Calculated properties

- intermetallic TiMo8 (C2/m), (010) surface plane, 4.4-Å-thick slab: PBEsol surface energy 3.00 J m⁻²
- intermetallic IrNi4 (I4/m), (100) surface plane, 8.4-Å-thick slab: r²SCAN (remark: doubtful: it includes the strain energy of another functional's geometry) surface energy 2.63 J m⁻²
- lanthanum palladium phosphide LaPdP (P63/mmc), (11-20) surface plane, 4.2-Å-thick slab: r²SCAN surface energy 1.25 J m⁻²
- intermetallic SrY3In2 (Pmc21), (110) surface plane, 14.0-Å-thick slab: PET-OMAD-S (machine-learned potential) surface energy 0.98 J m⁻²
- beryllium cadmium selenide Be2CdSe3 (Fdd2), (010) surface plane, 17.4-Å-thick slab: PBEsol+D3 (remark: doubtful: it includes the strain energy of another functional's geometry) surface energy 0.75 J m⁻²
- strontium bismuth fluoride Sr2BiF2 (I4/mmm), (101) surface plane, 15.5-Å-thick slab: HSE06 (remark: doubtful: it includes the strain energy of another functional's geometry) surface energy 0.57 J m⁻²
- AlB2PAs2 (Imm2), (100) surface, 8.8 Å film: LDA (remark: doubtful: it includes the strain energy of another functional's geometry) surface energy 1.26 J m⁻²
- NbW2 (Cmmm), (100) surface, 6.4 Å film: HSE06 (remark: doubtful: it includes the strain energy of another functional's geometry) surface energy 4.02 J m⁻²
- intermetallic PdNi2 (P-3m1), (0001) surface plane, 12.4-Å-thick slab: PET-OMat-S (machine-learned potential) surface energy 1.02 J m⁻²
- MoPd2 (Cmcm), (100) surface, 12.3 Å film: LDA (remark: doubtful: it includes the strain energy of another functional's geometry) surface energy 2.89 J m⁻²
- titanium hafnium molybdenum carbide Ti2HfMoC4 (C2/m), (010) surface plane, 4.6-Å-thick slab: r2SCAN+SOC (remark: doubtful: it includes the strain energy of another functional's geometry) surface energy 3.52 J m⁻²
- rubidium potassium iodide RbK2I3 (Immm), (100) surface plane, 10.0-Å-thick slab: PBEsol+D3(BJ) (remark: doubtful: it includes the strain energy of another functional's geometry) surface energy 0.33 J m⁻²
- indium aluminum nitride In4AlN5 (Cm), (010) surface plane, 6.9-Å-thick slab: r2SCAN+D3(BJ) surface energy 1.80 J m⁻²
- intermetallic V5Mo4 (I4/mmm), (110) surface plane, 6.4-Å-thick slab: optPBE-vdW (remark: doubtful: it includes the strain energy of another functional's geometry) surface energy 2.82 J m⁻²
- As3Ga5PSb (R3m), (11-20) surface plane, 6.1-Å-thick slab: GAM (remark: doubtful: it includes the strain energy of another functional's geometry) surface energy 0.45 J m⁻²
- strontium tin sulfide SrSnS2 (P21/m), (010) surface plane, 10.4-Å-thick slab: PET-OMat-S (machine-learned potential) surface energy 0.54 J m⁻²
- intermetallic YAu2Ga2 (P4/nmm), (100) surface plane, 4.3-Å-thick slab: PET-MAD-S 1.6 (machine-learned potential) (remark: doubtful: the cells may differ in a second way, such as a distortion that only some of them made, so their differences needn't come from the stated change) surface energy 1.11 J m⁻²
- calcium palladium nickel phosphide CaPdNiP2 (I-4m2), (100) surface plane, 4.0-Å-thick slab: HISS (remark: doubtful: it includes the strain energy of another functional's geometry) surface energy 0.95 J m⁻²
- intermetallic SrPdIn4 (P21/m), (100) surface plane, 13.2-Å-thick slab: HSE06 (remark: doubtful: it includes the strain energy of another functional's geometry) surface energy 0.77 J m⁻²
- magnesium ruthenium iridium germanide MgRuIrGe (F-43m), (110) surface plane, 8.5-Å-thick slab: r²SCAN surface energy 1.81 J m⁻²
- intermetallic Pt3Al (Pm-3m), (311) surface plane, 4.7-Å-thick slab: MACE-MPA-0 (machine-learned potential) surface energy 1.78 J m⁻²
- cerium palladium silicide CePd2Si2 (I4/mmm), (100) surface plane, 4.1-Å-thick slab: HISS (remark: doubtful: it includes the strain energy of another functional's geometry) surface energy 1.53 J m⁻²
- Mg2SSe (Pmmn), (100) surface plane, 5.6-Å-thick slab: PBEsol surface energy 1.04 J m⁻²
- intermetallic LiZrPtGa (F-43m), (110) surface plane, 6.7-Å-thick slab: r²SCAN surface energy 1.69 J m⁻²